Computed values

Formula	Case	Theory	Remark	Adsorption energy E_ads of the reactant (negative = exothermic) [eV]	Reaction energy from separated reactants to separated products [eV]	E(adsorbed products before desorption) − E(separated reactants) [eV]	Desorption energy of the gaseous byproduct [eV]
SiO2(101) (α-cristobalite, 4.9 single silanols/nm²)	reaction O-WF5* + MeOH → O-WF4(OMe)* + HF (co-reactant's ligand exchange; following O-H* + WF6 → O-WF5* + HF; the grafted W is bonded to one O of the surface), 1.63 nm² cell	HSE06-D3(BJ)//r²SCAN+rVV10	not checked against measurements	-0.84	-0.28	-0.66	0.38